Calculated properties

We ran r2SCAN+rVV10 on SrPbZn2O2S2 [P3m1, #156] and found that its energy of formation is -1.62 eV per atom.
When neutral Ni on the La site in LaZrNi2Ge2 [P-3m1, #164] (simulation box of 24 atoms) is calculated with DFT-PBEsol, the density of states within about 0.4 eV of the Fermi level is 0.585 states/eV per atom.
When a KAs2(010) slab [C2/m, #12] (10.9 Å thick layer) is calculated with r2SCAN+D3(BJ)-ATM, the theoretical smallest direct gap is 0.316 eV.
We ran DFT-HSE06 on a Ni5Ge(110) slab [Cmme, #67] (6.0 Å thick layer) and found that its theoretical band gap is 0.00 eV.
We ran DFT-PBEsol on a N-for-O substitution in Cs2MoOBr5 [I4mm, #107] (site fraction 1/4) (remark: doubtful: the moment doesn't fit the electron count, so bands are partly filled on this k-mesh) and found that its theoretical gap between filled and empty levels is 0.000 eV.
When Mg4Au5Cu [P4/mmm, #123] is calculated with DFT-PBEsol, the density of states within about 0.4 eV of the Fermi level is 0.272 states/eV per atom.
When Sc3MnNi2 [P4/mmm, #123] is calculated with DFT-r2SCAN, the net moment is 0.59 μB per atom.
We ran DFT-PBEsol on Ag substituting for Cu in La2Cu2Ga [C2/m] (1 in 14) and found that its density of states within about 0.4 eV of the Fermi level is 0.886 states/eV per atom.
When a Hf-for-Ti substitution (13-fold site) in Ti6FeIn2 [P-62m, #189] (site fraction 1/18) is calculated with DFT-r2SCAN, the lattice constant a is 7.647 Å, the lattice constant c is 3.146 Å, the mean distance from the doped site to its 13 nearest neighbours is 3.041 Å and the change in volume per atom is 1.136 %.
We ran DFT-HSE06 on BaPbSr2Hf2S8 [Amm2, #38] and found that its density is 5.116 g/cm³, its mean distance to the nearest neighbour is 2.599 Å, its lattice constant a is 6.945 Å, its lattice constant b is 6.947 Å, its lattice constant c is 15.25 Å and its mean distance from Ba to its 9 nearest neighbours is 3.334 Å.
When a Cu-for-Ni substitution (9-fold site) in Mg3TiNi4 [P4/mmm, #123] (site fraction 1/16) is calculated with DFT-PBEsol, the density of states within about 0.4 eV of the Fermi level is 0.620 states/eV per atom.
We ran DFT-HSE06 on Mg2Sc3Ag3 [P-1] and found that its density of states within about 0.4 eV of the Fermi level is 0.546 states/eV per atom.
When a Pb2CdS3(100) slab [Imm2, #44] (8.4 Å thick layer) is calculated with DFT-PBEsol, the theoretical smallest direct gap is 1.169 eV.
We ran DFT-PBEsol on a Fe2Pt2Ni5(100) slab [C2/m, #12] (12.0 Å thick layer) and found that its surface energy is 1.97 J/m².
When a V5Mn6Ge(010) slab [Cmmm, #65] (18.1 Å thick layer) is calculated with r2SCAN+rVV10 (remark: doubtful), the net moment is 0.50 μB per atom.
When a (101) film of Ta2Al (around 10 angstroms thick, outermost aluminum swapped out for cobalt) is calculated with DFT-r2SCAN, the density of states within about 0.2 eV of the Fermi level is 0.896 states/eV per atom.
When the (100) surface of CaO2 [Pna21] (14.0 Å film) is calculated with DFT-PBEsol, the electron affinity is 1.44 eV.
When Cd substituting for Hg in Ag2HgI4 [I-42m] (1 in 8) is calculated with DFT-r2SCAN, the substitution energy is -1.07 eV.
When In3AlO6 [R-3, #148] is calculated with DD-r2SCANH, the theoretical widest gap near the Fermi level is 4.198 eV and the theoretical gap between filled and empty levels is 4.198 eV.
We ran r2SCAN+rVV10 on a Mg-for-Hf substitution in HfSe3 [P21/m, #11] (doped with 6.25% magnesium) and found that its lattice constant a is 5.408 Å, its lattice constant b is 3.717 Å, its lattice constant c is 9.515 Å and its change in volume per atom is 0.345 %.
We ran DFT-PBEsol on a Cu2ZnSnSeTe3(010) slab [Cm, #8] (4.2 Å thick layer) and found that its electron affinity is 4.49 eV.
We ran HISS on a (110) film of SrTiF6 (around 9 Å in thickness, indices relative to the ordered structure's axes) and found that its electron affinity is 4.20 eV.
When a Pd-for-Ir substitution in YIrAl4Si2 [P4/mmm, #123] (site fraction 1/4) is calculated with MS-PBEl, the density of states within about 0.4 eV of the Fermi level is 0.307 states/eV per atom.
When a CaGaI3(110) slab [C2/m, #12] (19.4 Å thick layer) is calculated with LAK, the theoretical smallest direct gap is 3.377 eV.